First-principles data

We ran r2SCAN+rVV10 on a free-standing (001) slab of tetragonal (P42/nmc) Hf0.5Zr0.5O2 with 6 cation layers (alternating Hf/Zr planes, NH replacing O at a coverage of 1 per 26 Å² per side, indexed to a 3.6 × 3.6 × 5.2 Å cell) (remark: not checked against measurements; the bare film is only metastable; it may have no barrier to the lower form; sensitive to the arrangement of H; only metastable) and found that its IE shift vs. bare film (from bulk E_v, avg. of both faces) is -1.00 eV.

When an unsupported (011) nanosheet comprising 8 cationic layers of m-HfO2 (P21/c) (with 1 × (3 O → 2 N) substitution on each surface per 37 Å² cell) is calculated with one-shot HSE06 on r2SCAN+rVV10 orbitals and geometries (remark: not checked against measurements), the IE shift vs. bare film (from bulk E_v, avg. of both faces) is -1.02 eV.